Calculated properties

gas-phase reaction AuMe3(NCMe) → AuMe3 + MeCN, NCMe: acetonitrile
functional: PBE0-D3(BJ)
remark: this method missed its lab check
bond dissociation enthalpy (BDE) at 298 K: 84.1 kJ/mol
reaction entropy ΔSr (298 K, 1 bar): 135 J/(mol K)

gas-phase reaction La(NHtBu)3 → La(NHtBu)2 + NHtBu
functional: r²SCAN-D4//PBE0-D3(BJ)
remark: not checked against measurements
bond dissociation enthalpy (BDE) at 298 K: 347.2 kJ/mol

the gas-phase reaction Ru(C2Me2)(CO)4 → Ru(C2Me2)(CO)3 + CO, C2Me2: 2-butyne
functional: ωB97M(2)//PBE0-D3(BJ)
remark: this method missed its lab check
bond dissociation enthalpy (BDE) at 298 K: 94.5 kJ/mol

the gas-phase reaction Sr(dmp)2 → Sr(dmp) + dmp, dmp: 3-dimethylaminopropyl
functional: CCSD(T)//PBE0-D3(BJ)
remark: not checked against measurements
bond dissociation enthalpy (BDE) at 298 K: 254.8 kJ/mol

the gas-phase reaction NbCl4(NHtBu) → NbCl4 + NHtBu
functional: ωB97M-V//PBE0-D3(BJ)
remark: not checked against measurements
bond dissociation enthalpy (BDE) at 298 K: 247.4 kJ/mol
reaction free energy at 298 K and 1 bar: 190 kJ/mol
reaction free energy at 500 K and 1 bar: 149 kJ/mol
reaction free energy at 700 K and 1 bar: 110 kJ/mol

gas-phase reaction AlMe2(acac) → AlMe(acac) + Me, acac: acetylacetonato
functional: ωB97M(2)//PBE0-D3(BJ)
remark: not checked against measurements
bond dissociation enthalpy (BDE) at 298 K: 372.8 kJ/mol

the gas-phase reaction Nb(NEtMe)5 → Nb(NEtMe)4 + NEtMe
functional: PBE0-D3(BJ)
remark: not checked against measurements
bond dissociation enthalpy (BDE) at 298 K: 194.0 kJ/mol
reaction entropy ΔSr (298 K, 1 bar): 250 J/(mol K)

gas-phase reaction CrCp(CO)2(NO) → CrCp(CO)2 + NO
functional: PBE0-D3(BJ)
remark: not checked against measurements
bond dissociation enthalpy (BDE) at 298 K: 240.7 kJ/mol
reaction entropy ΔSr (298 K, 1 bar): 189 J/(mol K)

gas-phase reaction HfCp2(NH2)2 → HfCp2(NH2) + NH2
functional: ωB97M-V//PBE0-D3(BJ)
remark: not checked against measurements
bond dissociation enthalpy (BDE) at 298 K: 364.6 kJ/mol
reaction free energy at 298 K and 1 bar: 317 kJ/mol
reaction free energy at 500 K and 1 bar: 286 kJ/mol
reaction free energy at 700 K and 1 bar: 256 kJ/mol

gas-phase reaction Ir(hfac)(chd) → Ir(hfac) + chd, chd: 1,3-cyclohexadiene, hfac: hexafluoroacetylacetonato
functional: ωB97M(2)//PBE0-D3(BJ)
remark: not checked against measurements
bond dissociation enthalpy (BDE) at 298 K: 441.5 kJ/mol

gas-phase reaction Sb(OH)3 → Sb(OH)2 + OH
functional: ωB97M-V//PBE0-D3(BJ)
remark: not checked against measurements
bond dissociation enthalpy (BDE) at 298 K: 376.5 kJ/mol
reaction free energy at 298 K and 1 bar: 330 kJ/mol
reaction free energy at 500 K and 1 bar: 299 kJ/mol
reaction free energy at 700 K and 1 bar: 268 kJ/mol

the gas-phase reaction W(iBu)F5 → WF5 + iBu
functional: PBE0-D3(BJ)
bond dissociation enthalpy (BDE) at 298 K: 188.9 kJ/mol
reaction entropy ΔSr (298 K, 1 bar): 212 J/(mol K)